MoSi2 (I4/mmm), free-standing 1.36 nm thick (110) film, 6 atomic layers
functional: PBEsol on rescaled r2SCAN geometries
remark: not checked against measurements
E − E<sub>bulk</sub> per atom at 0 K: 0.299 eV/atom
(E − E<sub>bulk</sub>)/A at 0 K (A the nominal surface area): 2.45 J/m2

cubic Ir (Fm-3m), unsupported (111) film with a thickness of 4 nm, made, 18 ML thick
functional: r²SCAN
remark: not checked against measurements
E − E<sub>bulk</sub> per atom at 0 K: 0.112 eV/atom
(E − E<sub>bulk</sub>)/A at 0 K (A the nominal surface area): 2.52 J/m2

hexagonal C1 W1 (P-6m2), freestanding [10-10]-oriented nanowire, 0.46 nm in diameter,, wire stoichiometry W<sub>4</sub>C<sub>4</sub>, 8 atoms in the 1D unit cell
functional: r²SCAN
remark: not checked against measurements; partly reconstructed from the ideal cut
E − E<sub>bulk</sub> per atom at 0 K: 2.157 eV/atom
(E − E<sub>bulk</sub>)/A at 0 K (A the nominal surface area): 3.79 J/m2

Rh (Fm-3m), free-standing 0.27 nm thick (110) film, 2 atomic layers
functional: RPBE on rescaled r2SCAN geometries
remark: not checked against measurements
E − E<sub>bulk</sub> per atom at 0 K: 1.118 eV/atom
(E − E<sub>bulk</sub>)/A at 0 K (A the nominal surface area): 1.71 J/m2

Ru (P63/mmc), free-standing 0.43 nm thick (0001) film, 2 atomic layers
functional: r²SCAN
remark: not checked against measurements
E − E<sub>bulk</sub> per atom at 0 K: 1.081 eV/atom
(E − E<sub>bulk</sub>)/A at 0 K (A the nominal surface area): 2.73 J/m2

cubic Al1 Pt1 (P2<sub>1</sub>3), freestanding [100]-oriented nanowire, 0.48 nm in diameter,, wire stoichiometry Al<sub>3</sub>Pt<sub>3</sub>, 6 atoms in the 1D unit cell
functional: RPBE on rescaled r2SCAN geometries
remark: not checked against measurements; partly reconstructed from the ideal cut
E − E<sub>bulk</sub> per atom at 0 K: 1.142 eV/atom
(E − E<sub>bulk</sub>)/A at 0 K (A the nominal surface area): 1.46 J/m2

cubic Al (Fm-3m), unsupported (111) film with a thickness of 5.07 nm, made, 22 ML thick
functional: PBEsol on rescaled r2SCAN geometries
remark: not checked against measurements
E − E<sub>bulk</sub> per atom at 0 K: 0.038 eV/atom
(E − E<sub>bulk</sub>)/A at 0 K (A the nominal surface area): 0.96 J/m2

Ag (Fm-3m), free-standing 1.16 nm thick (110) film, 8 atomic layers
functional: PBEsol on rescaled r2SCAN geometries
remark: not checked against measurements
E − E<sub>bulk</sub> per atom at 0 K: 0.215 eV/atom
(E − E<sub>bulk</sub>)/A at 0 K (A the nominal surface area): 1.19 J/m2

cubic Pt (Fm-3m), freestanding [100]-oriented nanowire, 1.48 nm in diameter,, periodic cell containing 45 atoms
functional: r2SCAN on rescaled PBEsol geometries
remark: not checked against measurements
E − E<sub>bulk</sub> per atom at 0 K: 0.573 eV/atom
(E − E<sub>bulk</sub>)/A at 0 K (A the nominal surface area): 2.23 J/m2

W (Im-3m), free-standing 0.67 nm thick (110) film, 3 atomic layers
functional: PBEsol on rescaled r2SCAN geometries
remark: not checked against measurements
E − E<sub>bulk</sub> per atom at 0 K: 1.075 eV/atom
(E − E<sub>bulk</sub>)/A at 0 K (A the nominal surface area): 3.67 J/m2

orthorhombic Ni2 Si1 (Pnma), freestanding [001]-oriented nanowire, 0.64 nm in diameter,, wire stoichiometry Ni<sub>14</sub>Si<sub>7</sub>, 21 atoms in the 1D unit cell
functional: r²SCAN
remark: not checked against measurements
E − E<sub>bulk</sub> per atom at 0 K: 0.989 eV/atom
(E − E<sub>bulk</sub>)/A at 0 K (A the nominal surface area): 2.37 J/m2

cubic Al3 Sc1 (Pm-3m), freestanding [100]-oriented nanowire, 0.92 nm in diameter,, wire stoichiometry Al<sub>12</sub>Sc<sub>4</sub>, 16 atoms in the 1D unit cell
functional: RPBE on rescaled r2SCAN geometries
remark: not checked against measurements
E − E<sub>bulk</sub> per atom at 0 K: 0.697 eV/atom
(E − E<sub>bulk</sub>)/A at 0 K (A the nominal surface area): 1.47 J/m2

NiSi (Pnma), free-standing 0.17 nm thick (010) film, 1 atomic layer
functional: RPBE on rescaled r2SCAN geometries
remark: not checked against measurements; as cut, the layer is separate chains rather than a bonded sheet; partly reconstructed from the ideal cut
E − E<sub>bulk</sub> per atom at 0 K: 1.621 eV/atom
(E − E<sub>bulk</sub>)/A at 0 K (A the nominal surface area): 1.77 J/m2

NiSi2 (Fm-3m), free-standing 0.72 nm thick (100) film, 5 atomic layers, both faces Si-terminated
functional: r²SCAN
remark: not checked against measurements
E − E<sub>bulk</sub> per atom (0 K, μ of excess atoms set to that of diamond-cubic Si): 0.385 eV/atom
0 K surface excess energy per nominal area with a diamond-cubic silicon reservoir for off-stoichiometric atoms: 1.70 J/m2

Co (Fm-3m), free-standing 0.2 nm thick (111) film, 1 atomic layer
functional: RPBE on rescaled PBEsol geometries
remark: not checked against measurements
E − E<sub>bulk</sub> per atom at 0 K: 1.372 eV/atom
(E − E<sub>bulk</sub>)/A at 0 K (A the nominal surface area): 2.01 J/m2

WSi2 (I4/mmm), free-standing 0.95 nm diameter [110] nanowire, 24 atoms per repeat, as W8Si16
functional: r²SCAN
remark: not checked against measurements; partly reconstructed from the ideal cut
E − E<sub>bulk</sub> per atom at 0 K: 0.884 eV/atom
(E − E<sub>bulk</sub>)/A at 0 K (A the nominal surface area): 2.50 J/m2

Os (P63/mmc), free-standing 0.55 nm diameter [10-10] nanowire, 8 atoms per repeat
functional: RPBE on rescaled r2SCAN geometries
remark: not checked against measurements
E − E<sub>bulk</sub> per atom at 0 K: 2.186 eV/atom
(E − E<sub>bulk</sub>)/A at 0 K (A the nominal surface area): 3.36 J/m2

cubic Au (Fm-3m), unsupported (100) film with a thickness of 1.86 nm, made, 9 ML thick
functional: r²SCAN
remark: not checked against measurements
E − E<sub>bulk</sub> per atom at 0 K: 0.123 eV/atom
(E − E<sub>bulk</sub>)/A at 0 K (A the nominal surface area): 1.04 J/m2

CuAl2 (I4/mcm), free-standing 1.48 nm diameter [100] nanowire, 72 atoms per repeat, as Al48Cu24
functional: r²SCAN
remark: not checked against measurements; partly reconstructed from the ideal cut
E − E<sub>bulk</sub> per atom at 0 K: 0.357 eV/atom
(E − E<sub>bulk</sub>)/A at 0 K (A the nominal surface area): 1.47 J/m2

cubic Al1 Ru1 (Pm-3m), unsupported (100) film with a thickness of 0.75 nm, made, 5-atomic-layer slab with two Al-terminated surfaces
functional: PBEsol on rescaled r2SCAN geometries
remark: not checked against measurements
excess energy with respect to bulk at 0 K with metallic aluminum as the reference for surplus atoms: 0.177 eV/atom
excess energy per unit nominal surface area at 0 K with metallic aluminum as the reference for surplus atoms: 0.80 J/m2

cubic Al1 Co1 (Pm-3m), freestanding [110]-oriented nanowire, 0.66 nm in diameter,, wire stoichiometry Al<sub>6</sub>Co<sub>6</sub>, 12 atoms in the 1D unit cell
functional: GGA-PBEsol
remark: not checked against measurements
E − E<sub>bulk</sub> per atom at 0 K: 1.306 eV/atom
(E − E<sub>bulk</sub>)/A at 0 K (A the nominal surface area): 3.05 J/m2

TiAl (P4/mmm), free-standing 0.78 nm diameter [001] nanowire, indices of the four-atom cell, 12 atoms per repeat, as Al6Ti6
functional: r²SCAN
remark: not checked against measurements; magnetic here, unlike the bulk, perhaps spuriously
E − E<sub>bulk</sub> per atom at 0 K: 1.106 eV/atom
(E − E<sub>bulk</sub>)/A at 0 K (A the nominal surface area): 2.14 J/m2

orthorhombic Si2 Ti1 (Fddd), freestanding [010]-oriented nanowire, 0.95 nm in diameter,, a < b < c setting, 42 atoms per wire unit cell, composition Ti<sub>14</sub>Si<sub>28</sub>
functional: RPBE on rescaled r2SCAN geometries
remark: not checked against measurements; partly reconstructed from the ideal cut
E − E<sub>bulk</sub> per atom at 0 K: 0.621 eV/atom
(E − E<sub>bulk</sub>)/A at 0 K (A the nominal surface area): 1.66 J/m2

cubic Cu (Fm-3m), unsupported (110) film with a thickness of 0.76 nm, made, 6 ML thick
functional: RPBE on rescaled r2SCAN geometries
remark: not checked against measurements
E − E<sub>bulk</sub> per atom at 0 K: 0.261 eV/atom
(E − E<sub>bulk</sub>)/A at 0 K (A the nominal surface area): 1.31 J/m2

cubic Ta (Im-3m), freestanding [111]-oriented nanowire, 0.75 nm in diameter,, periodic cell containing 7 atoms
functional: r²SCAN
remark: not checked against measurements; magnetic here, unlike the bulk, perhaps spuriously
E − E<sub>bulk</sub> per atom at 0 K: 1.661 eV/atom
(E − E<sub>bulk</sub>)/A at 0 K (A the nominal surface area): 2.76 J/m2

IrAl (Pm-3m), free-standing 0.21 nm thick (110) film, 1 atomic layer
functional: r²SCAN
remark: not checked against measurements; magnetic here, unlike the bulk, perhaps spuriously
E − E<sub>bulk</sub> per atom at 0 K: 1.821 eV/atom
(E − E<sub>bulk</sub>)/A at 0 K (A the nominal surface area): 2.30 J/m2

PtSi (Pnma), free-standing 0.6 nm thick (001) film, 8 atomic layers, both faces Si-terminated and cut 0.66 Å above the next Pt layer
functional: r²SCAN
remark: not checked against measurements
E − E<sub>bulk</sub> per atom at 0 K: 0.498 eV/atom
(E − E<sub>bulk</sub>)/A at 0 K (A the nominal surface area): 1.57 J/m2

hexagonal Mo1 P1 (P-6m2), unsupported (10-10) film with a thickness of 0.84 nm, made, P-terminated upper face, dissimilar lower face, 6 atomic layers
functional: PBEsol on rescaled r2SCAN geometries
remark: not checked against measurements
E − E<sub>bulk</sub> per atom at 0 K: 0.519 eV/atom
(E − E<sub>bulk</sub>)/A at 0 K (A the nominal surface area): 2.46 J/m2

cubic Mo (Im-3m), freestanding [111]-oriented nanowire, 1.64 nm in diameter,, periodic cell containing 37 atoms
functional: r²SCAN
remark: not checked against measurements
E − E<sub>bulk</sub> per atom at 0 K: 0.758 eV/atom
(E − E<sub>bulk</sub>)/A at 0 K (A the nominal surface area): 3.18 J/m2

RhAl (Pm-3m), free-standing 3.01 nm thick (111) film, 35 atomic layers, both faces Al-terminated
functional: PBEsol on rescaled r2SCAN geometries
remark: not checked against measurements
excess energy with respect to bulk at 0 K with metallic aluminum as the reference for surplus atoms: 0.090 eV/atom
excess energy per unit nominal surface area at 0 K with metallic aluminum as the reference for surplus atoms: 1.64 J/m2

TiN (Fm-3m), free-standing 0.79 nm diameter [111] nanowire, 38 atoms per repeat, as Ti19N19
functional: PBEsol on rescaled r2SCAN geometries
remark: not checked against measurements
E − E<sub>bulk</sub> per atom at 0 K: 0.958 eV/atom
(E − E<sub>bulk</sub>)/A at 0 K (A the nominal surface area): 3.24 J/m2

tetragonal Nb1 P1 (I4<sub>1</sub>md), freestanding [110]-oriented nanowire, 0.93 nm in diameter,, wire stoichiometry Nb<sub>10</sub>P<sub>10</sub>, 20 atoms in the 1D unit cell
functional: PBEsol on rescaled r2SCAN geometries
remark: not checked against measurements; partly reconstructed from the ideal cut
E − E<sub>bulk</sub> per atom at 0 K: 1.016 eV/atom
(E − E<sub>bulk</sub>)/A at 0 K (A the nominal surface area): 2.39 J/m2